Simulation summary

When AgZn2InSe4 in Pc is calculated with r2SCAN+rVV10, the heat of formation is -0.7 eV atom⁻¹. When Co5Al2Te3 in P-3m1, trigonal is calculated with r2SCAN+rVV10 (remark: the magnetic order is undecided), the magnetic moment per atom is 0.0 μB/atom. We ran r2SCAN meta-GGA on the Zr2Os3Zn (10-12) surface in P6_3/mmc, hexagonal and found that its surface energy σ is 2.3 J m⁻². We ran r2SCAN+rVV10 on BiScIrO6 in P-31c and found that its largest local moment is 1.01 μB, its magnetization is 0.00 T and its ferromagnetic stabilization energy relative to the lowest competing magnetic order is -80 meV per magnetic atom. When BaMnSc2S5 in P2_1/m, monoclinic is calculated with r2SCAN meta-GGA, the magnetic moment per atom is 0.0 μB/atom. When Zr5O3 in C2/m is calculated with r2SCAN meta-GGA, the magnetic moment per atom is 0.0 μB/atom. When SbSe3 in P1, triclinic is calculated with r2SCAN+rVV10, the calculated Eg is 0.4 eV. We ran r2SCAN+U on FeO3 in C2/m, monoclinic and found that its maximal altermagnetic spin-splitting energy is 0.78 eV, its mean altermagnetic band splitting is 0.125 eV and its E(lowest non-altermagnetic order) − E(lowest altermagnetic order) is 29.8 meV per magnetic atom. When ZrTiMnFe3 in R3m, rhombohedral is calculated with r2SCAN meta-GGA, the volume per atom is 14 Å³/atom. When Mn3S4 in Cmmm, orthorhombic is calculated with r2SCAN+rVV10, the largest local moment is 4.09 μB, the magnetization is 0.00 T, the unsigned degree of spin polarisation at EF is 0.00 % and the ferromagnetic stabilization energy relative to the lowest competing magnetic order is -24.9 meV per magnetic atom. We ran r2SCAN+rVV10 on CsCuPo3Se in P212121 and found that its heat of formation is -0.4 eV atom⁻¹. We ran r2SCAN meta-GGA on V4MnFe2 in I4/mmm and found that its shear modulus of elasticity is 80 GPa and its Young's modulus is 195 GPa.